First-principles data

formula & symmetry & method & result \\
\hline
hexagonal perovskite Ba3LaO9Ru2 & - & DFT-r2SCAN & size of the Ru NMR quadrupolar coupling C_Q 112 MHz; maximum ruthenium nuclear quadrupole resonance (NQR) frequency 33.6 MHz \\
Ba3Nb6O26Si4 & P-62m & DFT-r2SCAN & size of the Nb NMR quadrupolar coupling C_Q 50.8 MHz; maximum niobium nuclear quadrupole resonance (NQR) frequency 8.46 MHz; electric field gradient (EFG) V_zz at silicon nuclei 0.25 ×10²¹ V/m²; Si quadrupolar asymmetry parameter η_Q 0.00 \\
CoNi & Pmmn & DFT-r2SCAN & size of the Ni NMR quadrupolar coupling C_Q 1.87 MHz; maximum nickel nuclear quadrupole resonance (NQR) frequency 0.948 MHz \\
F6H6O2Zr & C2/c & r²SCAN+rVV10 & size of the O NMR quadrupolar coupling C_Q 8.45 MHz; maximum oxygen nuclear quadrupole resonance (NQR) frequency 2.53 MHz \\
As2Bi2Rh3 & P21/c & DFT-r2SCAN & size of the As NMR quadrupolar coupling C_Q 111 MHz; maximum arsenic nuclear quadrupole resonance (NQR) frequency 57.9 MHz \\
RbK(OH)Br & P21/m & r²SCAN+rVV10 & size of the K NMR quadrupolar coupling C_Q 1.04 MHz; maximum potassium nuclear quadrupole resonance (NQR) frequency 0.592 MHz; electric field gradient (EFG) V_zz at oxygen nuclei 14.3 ×10²¹ V/m²; O quadrupolar asymmetry parameter η_Q 0.06; size of the O NMR quadrupolar coupling C_Q 8.85 MHz; maximum oxygen nuclear quadrupole resonance (NQR) frequency 2.65 MHz \\
CaHfAs2 & R-3m & DFT-r2SCAN & size of the Hf NMR quadrupolar coupling C_Q 378 MHz; maximum hafnium nuclear quadrupole resonance (NQR) frequency 81.1 MHz; electric field gradient (EFG) V_zz at arsenic nuclei -1.51 ×10²¹ V/m²; As quadrupolar asymmetry parameter η_Q 0.00; size of the As NMR quadrupolar coupling C_Q 11.4 MHz; maximum arsenic nuclear quadrupole resonance (NQR) frequency 5.68 MHz \\
Sr5GeBi2 & Pnma & r²SCAN+rVV10 & size of the Bi NMR quadrupolar coupling C_Q 112 MHz; maximum bismuth nuclear quadrupole resonance (NQR) frequency 17.4 MHz \\
KO8PuV2 & C2/m & r²SCAN+U & size of the V NMR quadrupolar coupling C_Q 3.75 MHz; maximum vanadium nuclear quadrupole resonance (NQR) frequency 0.748 MHz \\
CuMg2Pd4Sb & R-3m & DFT-r2SCAN & size of the Cu NMR quadrupolar coupling C_Q 3.90 MHz; maximum copper nuclear quadrupole resonance (NQR) frequency 1.95 MHz \\
Hg2Zn2O2(SO4)2·H2O & Pbcm & DFT-r2SCAN & size of the H NMR quadrupolar coupling C_Q 0.203 MHz; maximum hydrogen nuclear quadrupole resonance (NQR) frequency 0.158 MHz; electric field gradient (EFG) V_zz at sulfur nuclei -1.20 ×10²¹ V/m²; S quadrupolar asymmetry parameter η_Q 0.77; size of the S NMR quadrupolar coupling C_Q 2.01 MHz; maximum sulfur nuclear quadrupole resonance (NQR) frequency 1.10 MHz \\
BPdTi & Cmcm & DFT-r2SCAN & size of the Pd NMR quadrupolar coupling C_Q 153 MHz; maximum palladium nuclear quadrupole resonance (NQR) frequency 45.8 MHz; electric field gradient (EFG) V_zz at boron nuclei -0.35 ×10²¹ V/m²; B quadrupolar asymmetry parameter η_Q 0.11; size of the B NMR quadrupolar coupling C_Q 0.340 MHz; maximum boron nuclear quadrupole resonance (NQR) frequency 0.170 MHz \\
AlF6H6KO2 & Pa-3 & DFT-r2SCAN & size of the Al NMR quadrupolar coupling C_Q 0.449 MHz; maximum aluminum nuclear quadrupole resonance (NQR) frequency 0.135 MHz; electric field gradient (EFG) V_zz at oxygen nuclei -12.9 ×10²¹ V/m²; O quadrupolar asymmetry parameter η_Q 0.00; size of the O NMR quadrupolar coupling C_Q 8.00 MHz; maximum oxygen nuclear quadrupole resonance (NQR) frequency 2.40 MHz \\
AuMgZn & I4mm & DFT-r2SCAN & size of the Zn NMR quadrupolar coupling C_Q 6.90 MHz; maximum zinc nuclear quadrupole resonance (NQR) frequency 2.07 MHz \\
LuNbOs2 & P4/mmm & DFT-r2SCAN & size of the Nb NMR quadrupolar coupling C_Q 8.89 MHz; maximum niobium nuclear quadrupole resonance (NQR) frequency 1.48 MHz \\
AlAuBaSn2 & I4mm & DFT-r2SCAN & size of the Al NMR quadrupolar coupling C_Q 7.66 MHz; maximum aluminum nuclear quadrupole resonance (NQR) frequency 2.30 MHz; electric field gradient (EFG) V_zz at tin nuclei -16.4 ×10²¹ V/m²; Sn quadrupolar asymmetry parameter η_Q 0.19 \\